| formula | case | functional | remark | result |
|---|---|---|---|---|
| ferroelectric orthorhombic hafnium oxide | Co on the Hf site | HSE06 | the carriers may be the host's own; a charge may not be stable; a further charge may be stable; this method missed its lab check | highest thermodynamically stable charge state 3 e |
| gaseous InH(OEt) | name: ethoxohydridoindium | binary-encounter-Bethe (BEB) theory on G0W0 levels//ωB97X-D3(BJ) | not checked against measurements | σ_ion (total, electron impact, 8 eV) 0.00759 Å²; σ_ion (total, electron impact, 10 eV) 0.299 Å²; σ_ion (total, electron impact, 12 eV) 0.927 Å²; σ_ion (total, electron impact, 15 eV) 2.28 Å²; σ_ion (total, electron impact, 20 eV) 4.94 Å²; σ_ion (total, electron impact, 30 eV) 8.72 Å² |